Q: What does r²SCAN give for TiRhPtIn (I-4m2) (remark: doubtful)?
A: The intraband plasma frequency ωp (E ∥ ab) is 1.728 eV and the bulk resistivity × MFP, basal plane is 67.87 10⁻¹⁶ Ω m².

Q: What does GGA-PBEsol give for Rh3Si (P4/mmm)?
A: The intraband plasma frequency ωp (E ∥ ab) is 5.833 eV, the Drude ħω_p (c-axis component) is 4.425 eV, the ρ0λ averaged over transport directions is 6.665 10⁻¹⁶ Ω m², the bulk resistivity × MFP, basal plane is 6.072 10⁻¹⁶ Ω m², the ρ0λ along c is 8.284 10⁻¹⁶ Ω m² and the Poisson's ratio (Voigt–Reuss–Hill average) is 0.314.

Q: What does r²SCAN give for CuInSb (P4/nmm) (remark: doubtful)?
A: The intraband plasma frequency ωp (E ∥ ab) is 7.522 eV and the Drude ħω_p (c-axis component) is 6.599 eV.

Q: What does r²SCAN give for Zr2PdZn (P4/mmm) (remark: doubtful)?
A: The intraband plasma frequency ωp (E ∥ ab) is 4.315 eV.

Q: What does GGA-PBEsol give for CaLaIr (P3m1) (remark: doubtful)?
A: The intraband plasma frequency ωp (E ∥ ab) is 1.826 eV and the bulk resistivity × MFP, basal plane is 54.56 10⁻¹⁶ Ω m².

Task: estimate the GGA-PBEsol result for AuInSb (P4/nmm) (remark: doubtful).
Answer: intraband plasma frequency ωp (E ∥ ab) 6.443 eV

Q: What does GGA-PBEsol give for Zr4Cd (I4/mmm) (remark: doubtful)?
A: The intraband plasma frequency ωp (E ∥ ab) is 4.005 eV.

Q: What does GGA-PBEsol give for BaPd (R-3m)?
A: The intraband plasma frequency ωp (E ∥ ab) is 1.810 eV, the ρ0λ averaged over transport directions is 54.93 10⁻¹⁶ Ω m², the bulk resistivity × MFP, basal plane is 58.93 10⁻¹⁶ Ω m² and the ρ0λ along c is 48.36 10⁻¹⁶ Ω m².

Task: estimate the GGA-PBEsol result for HfIrRhIn (I-4m2) (remark: doubtful).
Answer: intraband plasma frequency ωp (E ∥ ab) 1.918 eV

Task: estimate the GGA-PBEsol result for Mg2AuAg (P4/mmm) (remark: doubtful).
Answer: intraband plasma frequency ωp (E ∥ ab) 8.226 eV

Q: What does GGA-PBEsol give for Ca2CuAuN (P4/mmm) (remark: doubtful)?
A: The intraband plasma frequency ωp (E ∥ ab) is 3.502 eV.

Task: estimate the GGA-PBEsol result for Ba2AuCu2 (R-3m).
Answer: intraband plasma frequency ωp (E ∥ ab) 3.346 eV, Drude ħω_p (c-axis component) 2.134 eV, ρ0λ averaged over transport directions 23.41 10⁻¹⁶ Ω m², bulk resistivity × MFP, basal plane 20.16 10⁻¹⁶ Ω m² and ρ0λ along c 34.49 10⁻¹⁶ Ω m²

Q: What does GGA-PBEsol give for BaPd2Al3 (P6/mmm) (remark: doubtful)?
A: The intraband plasma frequency ωp (E ∥ ab) is 4.955 eV.

Experimentally, Pd (Fm-3m) has a plasma energy of 5.5 eV.
Q: What does LDA give for hexagonal close-packed Pd (remark: doubtful)?
A: The intraband plasma frequency ωp (E ∥ ab) is 6.714 eV.

Task: estimate the GGA-PBEsol result for SrMg3Cd2 (P6/mmm) (remark: doubtful).
Answer: intraband plasma frequency ωp (E ∥ ab) 5.007 eV and bulk resistivity × MFP, basal plane 14.30 10⁻¹⁶ Ω m²

Task: estimate the r²SCAN result for BaSr2CaPt (P4/mmm) (remark: doubtful).
Answer: intraband plasma frequency ωp (E ∥ ab) 2.388 eV, Drude ħω_p (c-axis component) 2.860 eV, bulk resistivity × MFP, basal plane 38.89 10⁻¹⁶ Ω m² and ρ0λ along c 24.83 10⁻¹⁶ Ω m²

Task: estimate the GGA-PBEsol result for LaGa3Al2 (P-3m1) (remark: doubtful).
Answer: intraband plasma frequency ωp (E ∥ ab) 5.565 eV and ρ0λ averaged over transport directions 18.83 10⁻¹⁶ Ω m²

Task: estimate the GGA-PBEsol result for Mg3Pd2Cu (P4/mmm) (remark: doubtful).
Answer: intraband plasma frequency ωp (E ∥ ab) 6.767 eV

Q: What does r²SCAN give for MgHf2C (R-3m) (remark: doubtful)?
A: The intraband plasma frequency ωp (E ∥ ab) is 4.014 eV.